| compound | functional | remark | shortest adatom–Cu bond length at the global-minimum site [Å] | elevation above the unadsorbed surface's outermost atom at the energetically lowest site [Å] | q_Bader at the most stable adsorption site [e] | magnitude of the adatom's Hirshfeld magnetic moment (spin only) at the lowest-energy site [μB] |
|---|---|---|---|---|---|---|
| single copper adatom on copper (100) with antimony on a quarter of the top-layer lattice sites | r²SCAN+rVV10 | the adatom is metastable, as it's lower once it enters or rearranges the surface; the added element's arrangement is assumed | 2.35 | 1.09 | 0.03 | 0.00 |